Relaxed structures from a DFT study of Fe on Al's site in Al7BN8 (Cm)

They can include metastable forms and reference structures, such as a clean host or a free molecule. Learned potentials proposed many of the starting structures, and made any amorphous part.

A periodic cell (Al104B15FeN120, charge +3, atomic moments summing to 1.8 μB), relaxed in r2SCAN with forces of up to 0.23 eV/Å left:
240
Lattice="9.7746 -9.1373 5.2844 -9.7746 -9.1373 -5.2844 4.8652 -9.1373 -10.5552" pbc="T T T"
N -1.742 -16.585 -13.275
Al 0.073 -22.865 -13.142
Al 0.071 -19.791 -13.114
Al -4.762 -16.767 -13.084
Al 0.094 -13.654 -13.118
N -1.883 -19.698 -13.007
N 0.808 -21.324 -12.292
N 0.63 -18.253 -12.286
N -4.207 -15.23 -12.278
N 0.841 -15.188 -12.284
Al -2.388 -15.083 -12.247
B -2.566 -18.692 -12.05
N 2.975 -21.333 -10.685
N -1.935 -18.351 -10.695
N 2.977 -15.223 -10.676
N -1.909 -12.168 -10.671
Al -0.007 -18.295 -10.562
Al -4.893 -15.227 -10.553
N -1.747 -15.248 -10.553
Al -0.007 -12.165 -10.554
N 3.204 -24.386 -10.546
Al 0.128 -21.343 -10.53
N 3.125 -18.284 -10.541
Al 0.136 -15.225 -10.533
N 3.141 -12.167 -10.532
Al 2.508 -22.89 -9.652
Al 2.489 -19.775 -9.65
N 0.593 -16.791 -9.656
Al 2.487 -16.791 -9.658
N -4.28 -16.736 -9.652
Al -2.41 -16.733 -9.659
Al 2.489 -13.662 -9.655
N 5.645 -25.893 -9.627
N 5.519 -22.813 -9.638
N 0.604 -19.786 -9.646
N 5.499 -19.828 -9.644
N 5.494 -16.726 -9.646
N -4.268 -13.732 -9.647
Al -2.387 -13.734 -9.644
N 0.605 -13.672 -9.646
N 5.498 -13.722 -9.639
N 0.613 -10.67 -9.639
Al 2.484 -10.684 -9.649
N 5.497 -10.616 -9.621
Al 4.949 -22.851 -7.855
Al 0.078 -19.82 -7.862
Al 4.956 -19.784 -7.865
Al 9.845 -19.789 -7.852
Al 4.952 -16.77 -7.871
Al 0.065 -16.749 -7.873
Al 9.842 -16.737 -7.857
Al -4.809 -13.687 -7.865
Al 0.069 -13.716 -7.869
Al 4.946 -13.712 -7.866
Al -4.806 -10.665 -7.869
Al 4.914 -10.721 -7.859
Al 0.067 -10.641 -7.866
N 3.051 -22.975 -7.804
N 7.948 -22.627 -7.753
N 7.925 -19.903 -7.801
N 3.038 -19.68 -7.812
N 3.033 -16.886 -7.819
N -1.853 -16.638 -7.825
N 7.926 -16.624 -7.804
N 7.931 -13.853 -7.805
N -1.849 -13.832 -7.809
N 3.031 -13.577 -7.814
N 3.027 -10.789 -7.807
N -6.725 -10.736 -7.782
N -1.853 -10.523 -7.804
N 3.101 -7.512 -7.816
N 0.665 -21.329 -6.998
Al 2.505 -21.321 -6.982
N 5.711 -21.316 -7.017
B 7.346 -21.27 -6.976
N 10.443 -21.288 -6.979
N 0.823 -18.282 -7.033
B 2.453 -18.286 -7.025
N 5.544 -18.275 -7.003
Al 7.383 -18.262 -6.985
N 10.604 -18.263 -7.007
B 7.339 -15.251 -7.007
N -4.065 -15.227 -7.029
B -2.439 -15.228 -7.015
N 0.654 -15.235 -7.017
Al 2.493 -15.235 -7.023
N 5.709 -15.238 -7.027
N 10.437 -15.231 -6.984
Al 7.374 -12.277 -6.951
B -7.317 -12.161 -6.996
N -4.229 -12.172 -6.999
Al -2.388 -12.179 -6.994
N 0.815 -12.18 -7.028
B 2.441 -12.185 -7.016
N 5.54 -12.206 -6.991
N 5.732 -9.216 -6.971
N -4.079 -9.12 -7.031
B -2.421 -9.133 -7.014
N 0.662 -9.132 -7.001
Al 2.497 -9.144 -6.988
N 2.988 -18.287 -5.426
N 12.778 -18.258 -5.388
N -1.911 -15.231 -5.418
N 7.865 -15.239 -5.403
N 2.979 -12.172 -5.421
N -6.787 -12.136 -5.387
N -1.904 -9.147 -5.412
N 2.988 -6.092 -5.403
N 3.144 -21.316 -5.253
Al 5.021 -21.316 -5.258
Al 0.123 -18.282 -5.282
Al 4.887 -18.278 -5.291
N 8.023 -18.27 -5.259
Al 9.897 -18.266 -5.256
Al -0.018 -15.231 -5.309
N 3.135 -15.227 -5.297
Al 5.015 -15.234 -5.28
Al 9.763 -15.236 -5.276
Al -4.887 -12.181 -5.285
N -1.763 -12.182 -5.264
Al 0.111 -12.176 -5.279
Al 4.875 -12.197 -5.276
Al -9.757 -9.159 -5.302
Al -4.658 -9.113 -5.258
Al 0.002 -9.144 -5.287
N 3.122 -9.141 -5.258
Al 0.153 -6.084 -5.265
N 8.02 -12.214 -5.239
Al 4.978 -9.157 -5.208
N -6.633 -9.033 -5.207
Al 2.485 -16.736 -4.468
Al 2.476 -13.723 -4.459
N 0.625 -19.815 -4.362
Al 2.503 -19.823 -4.375
N 5.499 -19.767 -4.359
Al 7.38 -19.754 -4.363
Al -2.397 -16.782 -4.387
N 5.494 -16.775 -4.368
Al 7.379 -16.786 -4.373
N 0.614 -16.729 -4.389
N 10.4 -16.723 -4.352
Al 12.272 -16.718 -4.363
N 10.403 -13.75 -4.355
N -4.275 -13.676 -4.368
Al -2.398 -13.679 -4.387
N 0.605 -13.73 -4.391
N 5.495 -13.695 -4.361
Al 7.38 -13.704 -4.355
Al -2.389 -10.698 -4.369
N 0.606 -10.641 -4.364
Al 2.482 -10.633 -4.37
N -4.172 -7.589 -4.371
Al -2.298 -7.582 -4.375
N 0.604 -7.641 -4.362
Al 2.488 -7.646 -4.367
N 0.625 -4.537 -4.359
Al 2.504 -4.528 -4.363
Al 7.372 -10.76 -4.307
N -4.301 -10.673 -4.35
N 5.496 -10.707 -4.345
Al -7.284 -10.624 -4.318
Fe -7.168 -7.543 -4.319
Al 0.048 -16.782 -2.628
Al 9.846 -16.761 -2.579
Al 4.974 -16.721 -2.602
N 3.019 -16.568 -2.585
N 3.013 -13.879 -2.58
Al 0.043 -13.66 -2.628
Al 4.967 -13.726 -2.591
Al 9.859 -13.704 -2.577
Al 0.074 -10.665 -2.585
Al 4.951 -10.657 -2.568
Al -4.647 -7.567 -2.604
Al 0.091 -7.598 -2.574
Al 4.959 -7.625 -2.579
Al 0.097 -4.57 -2.579
N -1.839 -16.873 -2.539
N 7.921 -16.873 -2.522
N -1.85 -13.583 -2.535
N 7.931 -13.591 -2.517
N -1.852 -10.787 -2.527
N 7.932 -10.801 -2.501
N 3.038 -10.554 -2.529
N 3.042 -7.74 -2.529
N -1.833 -7.483 -2.515
N -1.819 -4.68 -2.514
N 3.047 -4.417 -2.513
B 2.352 -15.219 -2.192
N 0.864 -15.225 -1.828
N 0.673 -18.251 -1.717
Al 2.493 -18.219 -1.735
Al -2.368 -15.233 -1.711
N 5.531 -15.226 -1.695
Al 7.396 -15.227 -1.7
N 10.621 -15.239 -1.738
B 12.247 -15.22 -1.712
B -2.426 -12.187 -1.723
N 0.657 -12.191 -1.727
Al 2.489 -12.193 -1.715
N 5.705 -12.197 -1.737
B 7.35 -12.194 -1.708
Al -2.369 -9.138 -1.706
N 0.829 -9.14 -1.742
B 2.456 -9.136 -1.721
N 5.546 -9.142 -1.723
Al 7.386 -9.141 -1.704
B -2.39 -6.065 -1.709
N 0.674 -6.084 -1.718
Al 2.512 -6.084 -1.708
Al -2.359 -3.026 -1.703
N 0.839 -3.025 -1.734
N 7.876 -12.179 -0.118
N 2.992 -9.136 -0.133
Al 0.21 -15.187 -0.034
N 8.046 -15.213 0.018
Al 0.004 -12.174 -0.009
N 3.157 -12.198 0.005
Al 5.042 -12.175 0.023
Al 9.78 -12.18 0.002
Al 0.141 -9.137 0.017
Al 4.891 -9.131 -0.004
N 8.026 -9.135 0.017
Al 0.014 -6.088 -0.002
N 3.147 -6.082 0.016
Al 5.021 -6.09 0.015
Al 0.146 -3.042 0.019
Al 5.009 -15.221 0.054
N 3.067 -15.244 0.188
N 5.534 -13.709 0.944
Al 7.427 -13.724 0.927
Al 2.515 -10.676 0.903
N 5.508 -10.627 0.921
Al 7.391 -10.62 0.913
Al 2.51 -7.577 0.905
N 5.503 -7.636 0.917
Al 2.51 -4.6 0.912
Al 2.509 -13.577 1.019
Al 9.86 -10.643 2.695
N 7.95 -10.518 2.758
B 7.36 -9.128 3.549

A periodic cell (Al41B6FeN48, charge +1, net moment 4 μB), relaxed in HSE06 with forces of up to 0.15 eV/Å left:
96
Lattice="9.7657 0 0.0055 4.8829 -9.1373 0.0027 -0.0177 0 -10.5579" pbc="T T T"
N 8.043 -9.12 -10.527
N 12.897 -6.094 -10.535
N 8.014 -3.052 -10.537
Al 9.895 -3.045 -10.532
Al 5.049 -0.007 -10.543
N 5.529 -7.592 -9.612
Fe 7.419 -7.598 -9.62
N 10.367 -7.586 -9.632
Al 12.261 -7.578 -9.634
Al 2.488 -4.603 -9.645
N 10.366 -4.602 -9.639
N 5.486 -4.532 -9.636
Al 7.357 -4.516 -9.63
Al 7.379 -1.559 -9.639
Al 2.489 -1.485 -9.627
N 5.495 -1.549 -9.632
N 10.376 -1.487 -9.629
Al 9.863 -7.637 -7.85
Al 4.945 -4.585 -7.855
Al 9.834 -4.567 -7.857
Al 4.954 -1.521 -7.853
N 7.886 -7.81 -7.776
Al 4.95 -7.611 -7.819
N 12.803 -7.498 -7.793
N 3.027 -4.713 -7.795
N 7.915 -4.454 -7.803
N 7.913 -1.668 -7.791
Al 9.829 -1.55 -7.85
N 3.029 -1.405 -7.786
N 5.535 -6.093 -6.988
Al 7.363 -6.077 -6.979
N 10.584 -6.1 -7.014
B 12.219 -6.087 -6.988
Al 2.491 -3.062 -6.974
N 5.703 -3.053 -7.012
N 10.419 -3.058 -6.992
B 7.325 -3.037 -6.99
B 2.436 -0.059 -6.971
N 0.817 -0.019 -7.008
N 5.535 -0.007 -6.993
Al 7.377 -0.014 -6.978
N 12.736 -6.097 -5.403
N 7.855 -3.051 -5.408
N 2.969 -0.02 -5.405
Al 4.87 -6.093 -5.271
N 8.019 -6.105 -5.271
Al 9.9 -6.098 -5.253
N 3.133 -3.055 -5.254
Al 9.757 -3.054 -5.275
Al 5.011 -3.049 -5.253
Al 4.874 -0.012 -5.274
N 8.015 -0.006 -5.257
Al 0.124 -0.014 -5.248
Al 12.256 -7.655 -4.365
N 5.493 -7.595 -4.363
Al 7.373 -7.591 -4.38
N 10.374 -7.649 -4.36
N 5.496 -4.598 -4.361
Al 7.377 -4.608 -4.378
Al 2.491 -4.54 -4.362
N 10.375 -4.549 -4.355
Al 2.493 -1.571 -4.358
N 5.497 -1.503 -4.354
Al 7.378 -1.493 -4.362
N 10.378 -1.559 -4.349
Al 4.96 -7.63 -2.586
Al 9.849 -7.604 -2.584
Al 9.848 -4.58 -2.578
Al 4.957 -4.547 -2.587
Al 4.965 -1.536 -2.577
Al 9.85 -1.509 -2.572
N 12.811 -7.749 -2.515
N 7.923 -7.477 -2.532
N 7.923 -4.705 -2.529
N 3.04 -4.434 -2.513
N 3.043 -1.647 -2.507
N 7.931 -1.388 -2.511
N 5.711 -6.089 -1.752
B 7.332 -6.089 -1.784
N 5.558 -9.13 -1.703
Al 7.394 -9.122 -1.71
N 10.608 -9.135 -1.737
B 12.236 -9.133 -1.734
N 10.431 -6.094 -1.713
Al 12.274 -6.093 -1.707
B 2.456 -3.039 -1.718
N 5.551 -3.046 -1.711
Al 7.389 -3.046 -1.706
N 10.598 -3.044 -1.728
N 7.839 -6.101 -0.187
N 12.763 -9.13 -0.11
N 2.978 -3.038 -0.118
Al 5.024 -6.056 0.001
Al 9.788 -6.094 -0.006
Al 4.88 -3.035 -0.002
Al 0.016 -0.002 0

A periodic cell (Al41B6FeN48, net moment 5 μB), relaxed in HSE06:
96
Lattice="9.7657 0 0.0055 4.8829 -9.1373 0.0027 -0.0177 0 -10.5579" pbc="T T T"
Al 5 -6.087 -10.544
N 12.887 -6.09 -10.534
N 8.013 -3.041 -10.536
Al 9.891 -3.048 -10.534
Al 5.025 -0.006 -10.54
N 5.438 -7.642 -9.634
Fe 7.39 -7.63 -9.629
N 10.364 -7.588 -9.63
Al 12.258 -7.581 -9.64
Al 2.485 -4.604 -9.646
N 10.369 -4.597 -9.633
N 5.486 -4.545 -9.636
Al 7.368 -4.529 -9.649
N 5.491 -1.554 -9.633
Al 7.371 -1.559 -9.642
Al 2.485 -1.497 -9.641
N 10.37 -1.497 -9.632
Al 4.954 -4.585 -7.856
Al 9.836 -4.562 -7.854
Al 4.953 -1.517 -7.855
Al 9.839 -1.538 -7.851
Al 4.945 -7.609 -7.844
Al 9.847 -7.635 -7.842
N 12.793 -7.488 -7.788
N 3.033 -4.708 -7.798
N 7.917 -4.45 -7.801
N 7.917 -1.66 -7.795
N 3.035 -1.401 -7.794
N 7.931 -7.776 -7.719
N 5.541 -6.096 -6.992
Al 7.381 -6.096 -6.971
N 10.59 -6.093 -7.01
B 12.218 -6.094 -6.993
Al 2.499 -3.053 -6.982
N 5.709 -3.05 -7.015
N 10.425 -3.051 -6.992
B 7.335 -3.046 -6.997
N 0.825 -0.004 -7.011
B 2.459 -0.002 -6.981
N 5.547 -0.012 -6.988
Al 7.384 -0.007 -6.976
N 12.742 -6.096 -5.401
N 7.858 -3.048 -5.41
N 2.975 -0.014 -5.387
Al 4.876 -6.095 -5.277
Al 9.897 -6.094 -5.253
N 3.136 -3.051 -5.258
Al 9.759 -3.05 -5.278
Al 5.014 -3.049 -5.259
Al 0.134 -0.005 -5.256
Al 4.875 -0.007 -5.274
N 8.021 -0.004 -5.252
N 8.019 -6.091 -5.248
Al 12.262 -7.651 -4.363
N 5.496 -7.591 -4.356
Al 7.379 -7.585 -4.363
N 10.379 -7.644 -4.356
N 5.494 -4.597 -4.358
Al 7.376 -4.599 -4.37
Al 2.497 -4.54 -4.368
N 10.381 -4.545 -4.356
Al 2.493 -1.567 -4.363
N 10.377 -1.556 -4.353
N 5.498 -1.503 -4.356
Al 7.38 -1.493 -4.365
Al 4.962 -7.626 -2.578
Al 9.843 -7.605 -2.577
Al 4.96 -4.556 -2.58
Al 9.843 -4.58 -2.579
Al 4.959 -1.537 -2.578
Al 9.843 -1.514 -2.575
N 12.807 -7.749 -2.515
N 7.924 -7.483 -2.52
N 7.923 -4.688 -2.532
N 3.041 -4.44 -2.521
N 3.038 -1.663 -2.52
N 7.924 -1.391 -2.517
N 5.715 -6.088 -1.741
B 7.347 -6.076 -1.73
N 10.435 -6.092 -1.72
Al 12.274 -6.093 -1.703
B 2.46 -3.047 -1.721
N 5.549 -3.046 -1.713
Al 7.389 -3.044 -1.703
N 10.599 -3.047 -1.733
N 0.667 -0.001 -1.717
Al 2.506 -0.002 -1.714
N 5.718 -0.001 -1.742
B 7.344 -0.002 -1.725
N 7.878 -6.043 -0.18
N 2.983 -3.052 -0.125
N 7.86 -0.004 -0.125
Al 9.775 -6.089 -0.005
Al 4.883 -3.047 0.001
N 3.167 -0.038 -0.002
Al 9.759 -0.009 -0.001

A periodic cell (Al41B6FeN48, charge -1, net moment 4 μB), relaxed in HSE06:
96
Lattice="9.7657 0 0.0055 4.8829 -9.1373 0.0027 -0.0177 0 -10.5579" pbc="T T T"
Al 4.871 -9.128 -10.55
Al 4.864 -3.043 -10.554
Al 4.992 -6.089 -10.537
N 12.873 -6.079 -10.541
N 8.015 -3.033 -10.537
Al 9.891 -3.046 -10.531
Al 5.027 -0.008 -10.539
Al 2.475 -4.603 -9.651
Al 7.374 -4.546 -9.671
Al 2.499 -1.474 -9.653
N 5.35 -7.626 -9.623
Fe 7.389 -7.609 -9.607
N 10.378 -7.588 -9.628
Al 12.275 -7.58 -9.641
N 10.361 -4.599 -9.633
N 5.486 -4.541 -9.638
N 5.508 -1.559 -9.629
Al 7.379 -1.555 -9.646
N 10.378 -1.496 -9.634
Al 4.956 -4.59 -7.861
Al 9.83 -4.566 -7.857
Al 4.955 -1.521 -7.859
Al 9.85 -1.532 -7.854
Al 4.939 -7.606 -7.848
Al 9.824 -7.646 -7.845
N 12.78 -7.483 -7.771
N 3.031 -4.713 -7.8
N 7.912 -4.448 -7.802
N 7.927 -1.658 -7.798
N 3.041 -1.412 -7.795
N 7.942 -7.804 -7.638
B 7.354 -9.119 -6.965
N 5.542 -6.095 -6.988
Al 7.386 -6.121 -6.979
N 10.582 -6.097 -7.011
B 12.211 -6.104 -6.996
Al 2.502 -3.054 -6.989
N 5.71 -3.054 -7.016
B 7.341 -3.058 -7.007
N 10.426 -3.054 -6.994
N 0.824 -0.004 -7.004
N 5.551 -0.021 -6.984
Al 7.384 -0.009 -6.975
N 12.742 -6.098 -5.397
N 7.86 -3.047 -5.415
N 2.975 -0.026 -5.357
Al 4.877 -6.096 -5.277
Al 9.889 -6.097 -5.257
N 3.134 -3.056 -5.261
Al 9.76 -3.053 -5.28
Al 5.012 -3.049 -5.262
Al 0.135 -0.006 -5.255
Al 4.872 -0.009 -5.274
N 8.013 -6.085 -5.244
N 8.021 -0.006 -5.249
Al 12.262 -7.652 -4.361
N 5.495 -7.592 -4.355
Al 7.38 -7.585 -4.358
N 10.38 -7.645 -4.358
N 5.489 -4.595 -4.359
Al 7.371 -4.594 -4.377
Al 2.496 -4.543 -4.37
N 10.382 -4.548 -4.359
Al 2.49 -1.574 -4.356
N 10.372 -1.56 -4.351
N 5.499 -1.507 -4.354
Al 7.381 -1.496 -4.364
Al 4.968 -7.623 -2.572
Al 9.839 -7.606 -2.576
N 7.922 -4.661 -2.558
Al 4.958 -4.555 -2.577
Al 9.837 -4.578 -2.58
Al 4.954 -1.534 -2.573
Al 9.847 -1.512 -2.568
N 12.813 -7.746 -2.518
N 7.926 -7.484 -2.527
N 3.041 -4.443 -2.527
N 3.035 -1.673 -2.526
N 7.929 -1.389 -2.521
Al 7.4 -9.136 -1.691
N 5.708 -6.082 -1.743
B 7.353 -6.06 -1.718
N 10.434 -6.092 -1.725
Al 12.269 -6.092 -1.704
B 2.463 -3.044 -1.719
N 5.549 -3.043 -1.712
Al 7.392 -3.038 -1.703
N 10.6 -3.048 -1.732
N 0.672 0 -1.715
N 5.729 0 -1.749
B 7.346 -0.002 -1.724
N 7.882 -5.992 -0.241
N 2.981 -3.059 -0.127
N 7.863 -0.007 -0.135
Al 9.748 -6.099 -0.007
N 3.214 -0.076 -0.029

A periodic cell (Al41B6FeN48, charge -2, net moment 3 μB), relaxed in HSE06 with forces of up to 0.12 eV/Å left:
96
Lattice="9.7657 0 0.0055 4.8829 -9.1373 0.0027 -0.0177 0 -10.5579" pbc="T T T"
Al 4.887 -9.131 -10.55
Al 5.016 -6.107 -10.529
N 12.881 -6.078 -10.543
N 8.001 -3.07 -10.519
Al 9.875 -3.056 -10.525
Al 4.867 -3.049 -10.548
Al 4.995 -0.005 -10.533
Al 2.494 -1.451 -9.652
N 5.355 -7.645 -9.631
N 10.407 -7.604 -9.634
Al 12.302 -7.59 -9.643
Al 2.48 -4.604 -9.649
Al 7.387 -4.635 -9.621
N 10.366 -4.6 -9.63
N 5.482 -4.544 -9.638
N 5.501 -1.556 -9.63
Al 7.376 -1.572 -9.644
N 10.372 -1.508 -9.634
Fe 7.519 -7.392 -9.491
Al 4.967 -7.605 -7.865
Al 9.814 -7.637 -7.855
Al 4.963 -4.588 -7.861
Al 9.807 -4.566 -7.858
Al 4.95 -1.516 -7.858
Al 9.843 -1.534 -7.855
N 12.791 -7.475 -7.764
N 3.034 -4.715 -7.797
N 7.925 -1.623 -7.797
N 3.039 -1.435 -7.793
N 7.903 -4.338 -7.747
N 7.954 -7.872 -7.592
Al 7.399 -6.116 -7.095
Al 12.267 -9.13 -6.971
N 5.542 -6.092 -6.989
N 10.586 -6.094 -7.013
B 12.215 -6.105 -7.003
Al 2.498 -3.064 -6.989
N 10.424 -3.054 -6.99
N 5.699 -3.04 -7.009
B 7.348 -3.034 -7
N 0.82 -0.017 -6.999
B 2.47 -0.016 -6.962
N 5.552 -0.015 -6.983
N 12.745 -6.098 -5.392
N 7.857 -3.022 -5.396
Al 4.883 -6.096 -5.286
N 8.003 -6.082 -5.298
Al 9.875 -6.098 -5.269
N 3.126 -3.059 -5.255
Al 9.753 -3.052 -5.279
Al 5.005 -3.044 -5.261
Al 0.13 -0.01 -5.255
N 2.972 -0.049 -5.346
Al 4.867 -0.01 -5.277
N 8.015 -0.004 -5.241
N 5.493 -7.594 -4.362
Al 7.38 -7.582 -4.397
N 10.376 -7.643 -4.362
Al 12.259 -7.648 -4.36
N 5.486 -4.592 -4.365
Al 7.37 -4.595 -4.412
N 10.379 -4.551 -4.363
Al 2.493 -4.549 -4.368
Al 7.374 -1.492 -4.35
Al 2.485 -1.581 -4.342
N 10.367 -1.563 -4.344
N 5.492 -1.504 -4.345
Al 4.966 -7.627 -2.578
Al 9.834 -7.609 -2.579
N 7.923 -7.492 -2.566
N 7.919 -4.662 -2.594
Al 4.958 -4.56 -2.581
Al 9.831 -4.588 -2.582
Al 4.946 -1.536 -2.563
Al 9.84 -1.517 -2.563
N 12.81 -7.748 -2.519
N 3.04 -4.446 -2.527
N 3.028 -1.675 -2.515
N 7.921 -1.4 -2.508
N 5.704 -6.088 -1.757
B 7.355 -6.067 -1.758
Al 7.396 -9.118 -1.677
N 10.438 -6.098 -1.726
Al 12.272 -6.096 -1.701
Al 7.389 -3.064 -1.691
N 10.591 -3.055 -1.729
B 2.461 -3.042 -1.707
N 5.545 -3.049 -1.712
N 0.669 -0.004 -1.725
N 5.722 -0.003 -1.743
B 7.345 -0.015 -1.709
N 7.902 -5.981 -0.328
N 2.981 -3.056 -0.126
N 7.87 -0.024 -0.141
Al 9.748 -6.105 0.005
N 3.183 -0.045 -0.014

A periodic cell (Al41B6FeN48, charge -3, net moment 2 μB), relaxed in HSE06:
96
Lattice="9.7657 0 0.0055 4.8829 -9.1373 0.0027 -0.0177 0 -10.5579" pbc="T T T"
Al 4.892 -9.136 -10.551
Al 5.053 -6.119 -10.528
Al 9.683 -6.127 -10.502
N 12.904 -6.071 -10.546
Al 4.87 -3.051 -10.547
N 8.002 -3.078 -10.515
Al 9.875 -3.065 -10.521
Al 5.007 -0.001 -10.529
N 5.333 -7.657 -9.637
N 10.463 -7.627 -9.641
Al 12.345 -7.591 -9.64
Al 7.392 -4.674 -9.603
Al 2.488 -4.606 -9.649
N 10.383 -4.596 -9.635
N 5.48 -4.542 -9.639
N 5.502 -1.561 -9.631
Al 7.378 -1.578 -9.646
N 10.375 -1.514 -9.635
Al 2.498 -1.434 -9.646
Fe 7.64 -7.314 -9.441
Al 5.005 -7.61 -7.872
Al 9.766 -7.607 -7.889
Al 4.97 -4.587 -7.862
Al 9.776 -4.599 -7.875
Al 4.944 -1.504 -7.858
Al 9.837 -1.544 -7.856
N 12.813 -7.468 -7.753
N 3.041 -4.718 -7.793
N 7.92 -1.604 -7.798
N 3.035 -1.456 -7.792
N 7.884 -4.288 -7.73
N 7.93 -7.917 -7.553
Al 7.412 -6.119 -7.153
N 10.428 -9.135 -6.991
Al 12.259 -9.11 -6.976
N 5.549 -6.088 -6.988
N 10.604 -6.097 -7.007
B 12.221 -6.11 -7.007
Al 2.488 -3.078 -6.991
N 10.412 -3.074 -6.996
N 5.686 -3.026 -7.006
B 7.341 -3.015 -7
N 0.808 -0.035 -6.99
B 2.454 -0.024 -6.947
N 12.751 -6.098 -5.378
N 7.852 -3.01 -5.392
Al 4.887 -6.097 -5.291
N 8.003 -6.081 -5.319
Al 9.873 -6.1 -5.278
N 3.114 -3.063 -5.25
Al 9.749 -3.06 -5.283
Al 4.993 -3.04 -5.263
N 2.968 -0.064 -5.327
Al 0.12 -0.015 -5.254
Al 4.861 -0.004 -5.288
N 8.006 -0.002 -5.238
N 5.491 -7.598 -4.367
Al 7.381 -7.582 -4.413
N 10.374 -7.642 -4.36
Al 12.255 -7.645 -4.356
Al 2.488 -4.555 -4.362
N 5.483 -4.587 -4.371
Al 7.369 -4.594 -4.432
N 10.376 -4.556 -4.357
Al 2.479 -1.585 -4.332
N 10.36 -1.569 -4.342
N 5.484 -1.5 -4.345
Al 7.367 -1.491 -4.348
Al 4.964 -7.628 -2.581
Al 9.832 -7.604 -2.573
N 7.922 -7.493 -2.584
N 7.916 -4.651 -2.62
Al 4.951 -4.56 -2.586
Al 9.826 -4.599 -2.572
Al 4.943 -1.535 -2.562
Al 9.838 -1.522 -2.56
N 12.81 -7.751 -2.518
N 3.035 -4.446 -2.524
N 3.025 -1.672 -2.506
N 7.92 -1.404 -2.509
N 5.694 -6.086 -1.775
B 7.345 -6.052 -1.772
Al 7.399 -9.099 -1.664
N 10.431 -6.103 -1.704
Al 12.265 -6.098 -1.687
N 5.545 -3.051 -1.715
Al 7.391 -3.074 -1.686
N 10.589 -3.057 -1.727
B 2.461 -3.037 -1.699
N 0.671 -0.006 -1.73
N 5.722 -0.007 -1.746
B 7.347 -0.022 -1.707
N 7.883 -5.951 -0.378
N 7.879 -0.038 -0.153
N 2.985 -3.046 -0.127
N 3.193 -0.022 -0.003

A periodic cell (Al41B6FeN48, charge +2, net moment 1 μB), relaxed in HSE06 with forces of up to 0.16 eV/Å left:
96
Lattice="9.7657 0 0.0055 4.8829 -9.1373 0.0027 -0.0177 0 -10.5579" pbc="T T T"
Al 9.937 -9.111 -10.526
N 7.983 -9.042 -10.476
Al 9.817 -6.097 -10.507
N 12.973 -6.095 -10.541
N 8.011 -3.061 -10.539
Al 9.895 -3.054 -10.527
N 7.914 -6.113 -10.39
N 10.471 -7.591 -9.65
Al 7.365 -1.551 -9.652
N 5.616 -7.632 -9.637
Fe 7.442 -7.558 -9.598
Al 12.324 -7.587 -9.649
Al 2.523 -4.607 -9.641
N 10.403 -4.588 -9.617
N 5.497 -4.528 -9.638
Al 7.364 -4.48 -9.561
Al 2.465 -1.481 -9.599
N 5.46 -1.535 -9.633
N 10.365 -1.496 -9.617
N 8.033 -7.435 -8.013
Al 9.94 -7.577 -7.894
Al 4.951 -4.583 -7.858
Al 9.789 -1.581 -7.854
Al 5.018 -7.636 -7.822
N 12.866 -7.52 -7.806
N 3.047 -4.725 -7.787
Al 9.844 -4.557 -7.846
N 7.919 -4.347 -7.759
N 7.89 -1.648 -7.799
Al 4.956 -1.51 -7.841
N 3.002 -1.425 -7.73
N 10.403 -9.113 -7.006
N 5.554 -6.097 -6.999
N 10.632 -6.078 -7.01
B 12.245 -6.072 -6.978
Al 7.376 -5.978 -7.007
N 10.422 -3.057 -6.974
N 5.694 -3.042 -7.013
B 7.335 -3.021 -6.991
N 0.844 -0.086 -6.976
Al 7.374 0 -6.989
Al 2.487 -3.124 -6.947
B 2.317 -0.414 -6.788
N 12.738 -6.102 -5.399
N 7.852 -3.034 -5.398
N 2.95 -0.084 -5.426
Al 4.865 -6.1 -5.289
N 8.018 -6.112 -5.301
Al 9.899 -6.103 -5.269
Al 5 -3.051 -5.259
Al 9.75 -3.057 -5.261
Al 4.877 -0.021 -5.291
N 7.987 -0.015 -5.256
N 3.121 -3.068 -5.228
Al 0.08 -0.033 -5.227
Al 7.346 -7.613 -4.461
N 10.347 -7.655 -4.363
Al 12.235 -7.659 -4.375
N 5.479 -7.61 -4.382
Al 2.476 -4.558 -4.354
N 5.488 -4.604 -4.374
Al 7.365 -4.598 -4.432
N 5.471 -1.505 -4.352
Al 7.353 -1.498 -4.357
N 10.36 -4.563 -4.347
Al 2.476 -1.613 -4.301
N 10.366 -1.565 -4.327
Al 4.921 -7.651 -2.61
Al 9.842 -7.593 -2.584
N 7.887 -7.447 -2.589
N 7.891 -4.751 -2.563
Al 9.843 -4.595 -2.572
Al 4.926 -4.531 -2.607
Al 4.957 -1.53 -2.569
Al 9.821 -1.522 -2.556
N 12.782 -7.753 -2.524
N 3.02 -4.434 -2.505
N 3.033 -1.628 -2.47
N 7.904 -1.401 -2.511
B 7.233 -6.098 -2.148
N 5.736 -6.096 -1.825
N 5.543 -9.129 -1.719
Al 7.366 -9.091 -1.707
N 10.58 -9.13 -1.732
N 10.418 -6.096 -1.69
Al 12.271 -6.098 -1.686
N 5.537 -3.052 -1.716
Al 7.369 -3.064 -1.701
N 10.584 -3.051 -1.724
B 2.444 -3.042 -1.697
B 7.347 -0.003 -1.728
N 2.976 -3.016 -0.106
N 7.897 -0.005 -0.131
Al 5.109 -6.063 -0.021
Al 4.876 -3.035 -0.001
Al 0.023 -0.021 -0.011
